Computed values

r2SCAN+rVV10 gives one Ar atom in glassy LaAlO3 (at one cell's lowest site, centred 1.93 Å from the nearest atom of the undisturbed glass, closest contact Ar to O 2.83 Å, at rest) (remark: a learned potential made the glass; bonds of the glass change) a Bader charge on Ar of -0.03 e, a max. glass-atom displacement of 1.70 Å, a strain energy of the glass network of 0.83 eV and a residual strain energy E_strain after removing the gas of 0.73 eV.
DFT-r2SCAN predicts that Ar migration by the interstitial mechanism in TiAlN2 in I41/amd (at rest Ar takes a site of N and pushes that atom out, at the highest saddle for diffusion within the (001) plane, Ar next to 2 Al and 4 N and 2 Ti, host Al/N displaced off the lattice sites) has a Bader charge on Ar of -0.28 e and a V_Bader(Ar) of 12.2 Å^3.
DFT-r2SCAN predicts that an interstitial Ar atom in intermetallic AuAl2 in Fm-3m (another low site, Ar takes a site of Al and pushes that atom out, Ar next to 4 Au and 7 Al, host Al displaced off the lattice sites, 0.39 Å from the nearest ideal Al site) has a Bader charge on Ar of -0.13 e and a V_Bader(Ar) of 18.2 Å^3.